Task: estimate the r²SCAN+U result for Li11NiV3O10F5 [C2].
Answer: mass per unit volume 3.56 g/cm3 and energy relative to competing phases 39 meV/atom

Task: estimate the r2SCAN meta-GGA result for Rb4SnO4 [P212121].
Answer: mass per unit volume 4.22 g/cm3 and cohesive energy per atom 3.56 eV per atom

Task: estimate the r2SCAN meta-GGA result for BaMg(TeO3)2 [Pnma].
Answer: mass per unit volume 4.73 g/cm3 and cohesive energy per atom 4.51 eV per atom

Q: What does r2SCAN meta-GGA give for Sr8Ti8N15 [P-4m2]?
A: The mass per unit volume is 4.62 g/cm3, the energy relative to competing phases is 20 meV/atom, the cohesive energy per atom is 5.55 eV per atom and the density of states at the Fermi level is 0.08 per eV per atom.

Task: estimate the r2SCAN meta-GGA result for AgGaGeSiP4 [I-4].
Answer: mass per unit volume 4.16 g/cm3, energy relative to competing phases 9 meV/atom and cohesive energy per atom 3.68 eV per atom

Task: estimate the r²SCAN+rVV10 result for Bi2InO6 [P42/mnm].
Answer: mass per unit volume 8.36 g/cm3, energy relative to competing phases 40 meV/atom, cohesive energy per atom 4.04 eV per atom and density of states at the Fermi level 0.18 per eV per atom

Q: What does r2SCAN meta-GGA give for Sm3NbO7 [P21/c]?
A: The mass per unit volume is 6.73 g/cm3 and the energy relative to competing phases is 51 meV/atom.

Task: estimate the r²SCAN+rVV10 result for CaTiCl6 [R-3].
Answer: mass per unit volume 2.55 g/cm3, energy relative to competing phases 43 meV/atom and cohesive energy per atom 4.07 eV per atom

Task: estimate the r²SCAN+rVV10 result for LaLuTe2 [R-3m].
Answer: mass per unit volume 7.79 g/cm3, energy relative to competing phases 16 meV/atom, cohesive energy per atom 5.00 eV per atom and density of states at the Fermi level 0.53 per eV per atom

Q: What does DFT-LDA give for Sc6Ti2O13 [Amm2]?
A: The mass per unit volume is 3.68 g/cm3 and the energy relative to competing phases is 33 meV/atom.

Q: What does r2SCAN meta-GGA give for Mo4ReN3 [P3m1]?
A: The mass per unit volume is 11.17 g/cm3, the energy relative to competing phases is 34 meV/atom, the cohesive energy per atom is 5.93 eV per atom and the density of states at the Fermi level is 0.35 per eV per atom.

Q: What does HSE06 hybrid DFT give for CeSn7O16 [P-421m] (spin-paired calculation)?
A: The mass per unit volume is 6.84 g/cm3.

Q: What does r2SCAN meta-GGA give for CrPd [Cmcm]?
A: The mass per unit volume is 8.87 g/cm3, the energy relative to competing phases is 108 meV/atom, the cohesive energy per atom is 3.84 eV per atom and the density of states at the Fermi level is 0.83 per eV per atom.

Q: What does r2SCAN meta-GGA give for NaZnSnSb [P212121]?
A: The mass per unit volume is 5.15 g/cm3, the energy relative to competing phases is 63 meV/atom and the cohesive energy per atom is 2.34 eV per atom.

Q: What does r2SCAN meta-GGA give for Zn2Sb3As [P41]?
A: The mass per unit volume is 5.45 g/cm3, the energy relative to competing phases is 28 meV/atom and the cohesive energy per atom is 2.34 eV per atom.

Task: estimate the SCAN result for LuIr3B [Pm-3m].
Answer: mass per unit volume 17.88 g/cm3 and density of states at the Fermi level 0.39 per eV per atom